{"formula": "interstitial oxygen in amorphous indium gallium zinc oxide (In:Ga:Zn = 1:3:6)", "xc": "r²SCAN", "remark": "a learned potential made the glass; not checked against measurements; it may sooner change its charge at most sites; a lower hop is often missed", "standard deviation over sites of the lowest single-hop barrier (charge 0, the O-O bond passes to another pair of O) [eV]": 0.30}
{"formula": "cubic IrAl", "sg": "Pm-3m, #221", "case": "vacancy-mediated gold diffusion, substitutional on the Ir site, paired with V_Ir", "xc": "r²SCAN", "remark": "not checked against measurements; the ideal crystal is unstable in this method; an upper bound; activation energies built on it missed their lab check", "barrier to long-range 3D migration [eV]": 4.66, "highest transition-state energy among the impurity hops, referenced to the ground-state impurity–vacancy complex [eV]": 2.48}
{"formula": "HCO(ads) on Ru(10-15) at a preadsorbed TMM coverage of 2.2 nm⁻²", "case": "1.35 nm² cell, tmm: trimethylenemethane", "xc": "rev-vdW-DF2", "remark": "the layer has a lower arrangement that the search missed; the search may have missed a lower arrangement of the layer", "net atoms-in-molecules (AIM) charge of the adsorbate [e]": -0.79, "change in work function due to adsorption [eV]": 0.04, "highest-frequency harmonic mode of the adsorbate [cm⁻¹]": 2871}
{"formula": "(0001)-oriented wurtzite-type Zn0.67Mg0.33O between N-terminated MoN(0001) electrodes at zero bias", "case": "8 cation planes thick, ordered alloy with zigzag chains of the rarer cation, NiAs-type MoN strained to fit the film, abrupt single-domain model, at the interface that the polarization points away from", "xc": "r2SCAN+rVV10", "remark": "not checked against measurements; an electrode reconstructed", "interface distance d from the film's terminal cations to the electrode's first atomic layer [angstrom]": 2.18, "electrode rumpling (first atomic layer) [angstrom]": 0.07, "areal Bader charge density of the nearer half of the electrode [e/nm²]": -1.42, "mean O Bader charge (outermost O sites of the film) [e]": -1.14, "maximum O–cation rumpling at the film's termination (positive for O outward) [angstrom]": 0.76}
{"formula": "amorphous HfO2 with 6.7 F per nm²", "case": "P atom (bonded to 3 H, and to Hf of the surface) of intact adsorbed PH3, coverage 0.84 per nm²", "xc": "PBEsol ΔSCF on r2SCAN+rVV10 geometries", "remark": "its lab check passed, but had no case like this; one small patch, and a learned potential made the glass; the surface is metastable, as it has a lower form; a bond of the surface opens", "P 2p3/2 BE (vs. E_vac of the adsorbate-free surface, one-point calibration to experiment) [eV]": 137.20}
{"formula": "ZnInGaO4", "sg": "R3m", "case": "Au on In's site, ordered model, neutral, 1e20 defects/cm³", "xc": "PBEsol (partly with r2SCAN force constants) + T-matrix and Boltzmann transport", "remark": "the same calculation in r2SCAN missed its lab check; the real, disordered material conducts heat much less well", "average defect scattering rate of 0.5 THz phonons from the force-constant difference alone [ns⁻¹]": 0.023, "average defect scattering rate of 1 THz phonons from the force-constant difference alone [ns⁻¹]": 0.32, "average defect scattering rate of 1.5 THz phonons from the force-constant difference alone [ns⁻¹]": 1.7, "average defect scattering rate of 2 THz phonons from the force-constant difference alone [ns⁻¹]": 3.2, "average defect scattering rate of 3 THz phonons from the force-constant difference alone [ns⁻¹]": 28, "average defect scattering rate of 4 THz phonons from the force-constant difference alone [ns⁻¹]": 52}
{"formula": "cubic Pt", "sg": "Fm-3m, #225", "case": "Ti on Pt's site at the coherent twin boundary on (111)", "xc": "r²SCAN", "remark": "this method missed its lab check; the reference site may not be converged", "change in fault energy per 1% of sites, estimated for a dilute random solid solution [mJ/m²]": -3.2}
{"formula": "GaP (F-43m) at a substitutional S doping level of 7.7×10²⁰ cm⁻³ (P-site dopant fraction x = 3.12%)", "case": "neutral dopants in a periodic supercell, undoped r2SCAN lattice parameters, without SOC", "xc": "r²SCAN", "remark": "the same calculation in HSE06 missed its lab check; the sampled k-points may miss some valleys", "EF relative to the VB edge [eV]": 2.076, "optical (conductivity) effective mass of electrons [m_0]": 0.424, "unscreened plasma energy ħω_p [eV]": 1.58}
{"formula": "the reaction Co(CH2CHCH2)(CO)3* + O* → Co(CO)3* + CH2CHCH2O* on Co(0001)", "xc": "harmonic transition-state theory on rev-vdW-DF2", "remark": "this method missed its lab check on barriers; a ligand is bound by another atom than usual; only an estimate, as no saddle converged", "log10 k_fwd (s⁻¹ per site, unit coverages) at 200 °C": -3.2, "log10 k_fwd (s⁻¹ per site, unit coverages) at 300 °C": -0.3, "log10 k_fwd (s⁻¹ per site, unit coverages) at 400 °C": 1.7, "log10 of the reverse rate coefficient in s⁻¹ per surface site at 300 °C, for unit coverages of the reacting species": 2.0}
{"formula": "bare GaN(10-10)", "case": "ordered monolayer of the thiol C11H22S (R-SH → RS* + H*, R = undec-10-enyl, H* on a surface anion)", "xc": "optB88-vdW on rev-vdW-DF2 geometries", "remark": "not checked against measurements; a small difference, which magnifies errors", "differential reaction energy per molecule from 2.43 to 3.04 molecules/nm² (negative = favorable) [eV]": -4.5, "differential reaction energy per molecule from 3.04 to 4.06 molecules/nm² (negative = favorable) [eV]": -3.8}
{"formula": "tetragonal HfSiO4", "sg": "I4_1/amd, #141", "case": "nearest-neighbor F_O–Ti_Hf pair, Cs geometry, charge q = -1", "xc": "PBEsol at r2SCAN's lattice", "fluorine–silicon bond distance in the defect center [angstrom]": 1.651}
{"formula": "α-Al2O3", "sg": "R-3c, #167", "case": "nearest-neighbor C_Al–Hf_Al pair, charge +1, spin 1/2, about C3 symmetry, nucleus: O with 2 Al at 1.77 to 1.80 Å and 1 Hf at 1.99 Å, 2.65 Å from the atom with the most spin, mean of 3 alike", "xc": "HSE06", "remark": "this charge is never the stable one", "net p-electron spin within the atom's projector augmented-wave sphere [electrons]": 0.012}
{"formula": "hydrogenated amorphous silicon, with 10% H (modelled as H12Si108)", "case": "reaction Si-H + CH3OH → Si-OCH3 + H2 of one molecule with one Si-H bond, at one 1.49 Å bond picked as typical, with the attacked Si bonded to 1 H and 3 Si, and the leaving H to 1 Si", "xc": "r2SCAN on r2SCAN+rVV10 geometries", "remark": "barely checked against measurements; a learned potential made the glass; probably about 0.2 eV too low, to judge by coupled cluster on molecules", "activation barrier ΔE‡ referenced to the molecule's most stable precursor state at the bond [eV]": 2.25}
{"formula": "hexagonal GaN (P63mc) with Sb substituting for 6.25% of the N atoms (2.7×10²¹ cm⁻³)", "case": "neutral dopants in a periodic supercell, undoped r2SCAN lattice parameters, without SOC", "xc": "LAK on r2SCAN geometries", "remark": "not checked against measurements", "CB velocity ratio (doped/undoped, corrected for zone folding, at the EF expected for 1 e⁻ per dopant)": 0.94, "spectral weight of the unfolded conduction band at the level corresponding to one electron per dopant [%]": 54, "relative Sb weight in conduction-band states at the one-electron-per-dopant filling level [%]": 0.7, "projected weight of the undoped conduction band on the atom to be replaced, at the level one electron per dopant would reach [%]": 4.0}
{"formula": "cubic TiC", "sg": "Fm-3m, #225", "case": "Sc_Ti, rich limits from the elemental reference phases or the onset of spontaneous vacancy formation, neglecting secondary compound phases", "xc": "r²SCAN", "remark": "not checked against measurements", "dissolution energy of Sc from bulk Sc (Ti-rich) [eV]": 0.02, "dissolution energy of Sc from bulk Sc (C-rich) [eV]": -0.78}
{"formula": "surface reaction Al(iPr-amd)I2(a) → AlI2(a) + iPr-amd(a) on a slab of Al-terminated Ni2Al3(10-11)", "case": "iPr-amd: N,N'-diisopropylacetamidinate", "xc": "harmonic transition-state theory on RPBE//rev-vdW-DF2", "remark": "the barrier may be far too high, as the path may not begin at the reactant's lowest pose; only an estimate, as no saddle converged", "log10 of the reverse rate coefficient in s⁻¹ per surface site at 300 °C, for unit coverages of the reacting species": -4.5, "base-10 logarithm of the reactive sticking coefficient at 300 °C": -15.7}
{"formula": "α-cristobalite SiO2(101) with a single-silanol density of 4.9 nm⁻²", "case": "band of the Si-O stretch of OH bonded to Si (one mode per cell) at the reacting site after the step O-HfCl(OH)2* + H2O → O-Hf(OH)3* + HCl (earlier: HfCl4 binds at O-H and loses Cl as HCl, then H2O replaces the grafted group's Cl with OH, releasing HCl (twice)), computational cell 1.6 nm² in area", "xc": "r2SCAN+rVV10", "remark": "such values missed their lab check in r2SCAN+rVV10; the product may have lower forms", "vibrational frequency in the harmonic approximation [cm⁻¹]": 960, "harmonic vibrational frequency upon H-to-D isotopic substitution [cm⁻¹]": 957}
{"formula": "reaction MoH2Cp2* + O* → MoH2(Cp)* + cyclo[CH(O)CHCHCHCH]* on Mo(321)", "xc": "harmonic transition-state theory on rev-vdW-DF2", "remark": "this method missed its lab check on barriers; an adsorbate's ring lies on the surface, and has nearly left its metal; the path's real top is probably higher; only an estimate, as no saddle converged", "log10 k_fwd (s⁻¹ per site, unit coverages) at 200 °C": -11.5, "log10 k_fwd (s⁻¹ per site, unit coverages) at 300 °C": -7.3, "log10 k_fwd (s⁻¹ per site, unit coverages) at 400 °C": -4.3}
{"formula": "cubic Ga7AlAs8", "sg": "F-43m, #216", "case": "Nb_Al, alloy with an ordered atomic arrangement", "xc": "DD-RSH-CAM", "zero-phonon energy for electron capture at a centre of charge +1 [eV]": 1.39, "Franck-Condon shift dFC for capture of an electron by a center of charge +1 [eV]": 0.11, "avg. phonon energy (e⁻ capture at q = +1) [meV]": 28, "lower-bound estimate of the Huang–Rhys parameter S for electron trapping in charge state +1": 4.0, "classical activation energy for non-radiative electron capture by a centre of charge +1 [eV]": 3.71, "peak emission energy Eem for electron capture at charge +1 (if radiative) [eV]": 1.28}
{"formula": "amorphous In-Ga-Zn oxide (In:Ga:Zn = 1:2:1)", "case": "O atom (bonded to 1 In, 1 Ga and 2 Zn; 2.95 Å from the defect) at an O vacancy holding one H (charge -1; as H on metal; the missing O was bonded to 2 In and 1 Ga; nearest metals Zn at 1.6 Å, Ga at 1.7 Å, In at 2.3 Å, In at 2.5 Å and In at 3.7 Å)", "xc": "r²SCAN", "remark": "such values missed their lab check; a learned potential made the glass; metals trap two of the electrons, and in HSE06 such forms are almost never as stable as charge +1", "nuclear quadrupole coupling constant C_Q of ¹⁷O [MHz]": 2.87, "electric field gradient asymmetry parameter": 0.21}
{"formula": "layered hexagonal phase of AlN containing gallium at 8.33% and lanthanum at 8.33% of the cation sites, constrained to stay flat", "case": "cell and ions relaxed to zero stress, single Al40Ga4La4N48 SQS cell", "xc": "r2SCAN+rVV10", "cell volume normalized per cation site [Å³]": 21.46, "axial ratio": 1.294}
{"formula": "hydroxylated (0001) slab of wurtzite ZnO (bridging OH: 5.6 nm⁻²)", "case": "C atom (in C2H5OZn; bonded to 3 H and C) of the adsorbed product of the step O-ZnEt* + H2O2 → O-Zn(OEt)* + H2O (earlier: ZnEt2 binds at O-H and loses Et as C2H6), adsorbed at an areal density of 0.92/nm²", "xc": "r2SCAN+rVV10", "remark": "the slab has an unscreened polarization field; the product may have lower forms", "bond length d(C-H) [angstrom]": 1.09, "bond length d(C-C) [angstrom]": 1.51, "height along the surface normal, measured from the adsorbate-free slab's topmost heavy atom [angstrom]": 2.9}
{"formula": "wurtzite Zn0.67Mg0.33O with 8.33% Na on the cation sublattice compensated by V_O on 4.17% of O sites", "case": "0 GPa, Zn28Mg16Na4O46 quasirandom supercell, single configuration, one polar domain", "xc": "LDA", "remark": "not checked against measurements", "C11 [GPa]": 169, "C12 [GPa]": 101, "C13 [GPa]": 88, "C33 [GPa]": 155, "C44 [GPa]": 35}
{"formula": "Si–N bond cleavage in SiF3-NHSiH3 (silicon nitride cluster model) via acid hydrolysis with aqueous H3O⁺", "case": "2 added explicit waters, c(etchant) = 1 mol/L, associative path instead of the lowest path located", "xc": "ωB97M-V/SMD//B3LYP-D4", "remark": "this method missed its lab check; ωB97M-V's Si-N barriers are far below those from measured etch rates", "Δ‡G at 25 °C (greatest increase from the reactants or any preceding local minimum) [kJ/mol]": 53.5}